Formula  System  Theory  Remark  Result
a-GaZnO (Ga:Zn = 5:1)  Ga atom (bonded to 4 O; 3.68 Å from the defect) at an O vacancy holding two H (charge 0; as two H on metals; the missing O was bonded to 3 Ga; nearest metals Ga at 1.9 Å, Ga at 2.1 Å, Ga at 2.6 Å, Ga at 3.0 Å and Ga at 3.4 Å)  DFT (r2SCAN)  such values missed their lab check; a learned potential made the glass  ⁷¹Ga quadrupole coupling constant (C_Q) -18.1 MHz; quadrupole asymmetry parameter η 0.35
a-InGaO (In:Ga = 1:2)  Ga atom (bonded to 5 O at 1.86 to 2.06 Å) (the higher in coupling of 2 such), pristine, quenched model 8  DFT (r2SCAN)  such values missed their lab check; a learned potential made the glass  ⁷¹Ga quadrupole coupling constant (C_Q) -10.0 MHz; quadrupole asymmetry parameter η 0.21
a-InGaZnO (In:Ga:Zn = 1:4:1)  Ga atom (with a share of the trapped electrons; neighbours O at 1.85, 1.91 and 2.02 Å; nearest metal In at 2.67 Å; 1.52 Å from the defect) at an O vacancy (charge 0; the missing O was bonded to 1 In, 1 Ga and 1 Zn; nearest metals Ga at 1.5 Å, In at 1.6 Å, Zn at 2.2 Å, Ga at 3.3 Å and Ga at 3.6 Å)  DFT (r2SCAN)  such values missed their lab check; a learned potential made the glass  ⁷¹Ga quadrupole coupling constant (C_Q) 28.2 MHz; quadrupole asymmetry parameter η 0.77
a-GaZnO (Ga:Zn = 2:1)  Ga atom (bonded to 5 O; 3.79 Å from the defect) at an O vacancy (charge 0; the missing O was bonded to 2 Ga and 1 Zn; nearest metals Ga at 1.5 Å, Ga at 1.6 Å, Zn at 1.6 Å, Zn at 3.7 Å and Ga at 3.8 Å)  HSE06 on r2SCAN geometries  such values missed their lab check; a learned potential made the glass  ⁷¹Ga quadrupole coupling constant (C_Q) 14.6 MHz
a-InGaO (In:Ga = 1:5)  Ga atom (bonded to 4 O at 1.80 to 1.93 Å), pristine, quenched model 4  HSE06 on r2SCAN geometries  such values missed their lab check; a learned potential made the glass  ⁷¹Ga quadrupole coupling constant (C_Q) 34.7 MHz
amorphous Ga-Zn oxide (Ga:Zn = 1:1)  Ga atom (bonded to 5 O; to 4 O without the defect; 3.92 Å from the defect) at interstitial H (charge -1; as a hydroxyl; nearest metals Ga at 2.5 Å, Zn at 2.6 Å, Zn at 2.7 Å, Ga at 2.7 Å and Ga at 3.6 Å)  DFT (r2SCAN)  such values missed their lab check; a learned potential made the glass; metals trap two of the electrons; includes a lasting rearrangement of the glass  ⁷¹Ga quadrupole coupling constant (C_Q) 12.8 MHz; quadrupole asymmetry parameter η 0.66
non-crystalline Ga₂O₃  Ga atom (bonded to 4 O; to 5 O without the defect; 3.44 Å from the defect) at interstitial H (charge +1; as a hydroxyl; nearest metals Ga at 2.4 Å, Ga at 2.4 Å, Ga at 2.8 Å, Ga at 3.0 Å and Ga at 3.3 Å)  LAK on r2SCAN geometries  such values missed their lab check; a learned potential made the glass; the sign means little, as η is near 1  ⁷¹Ga quadrupole coupling constant (C_Q) -5.8 MHz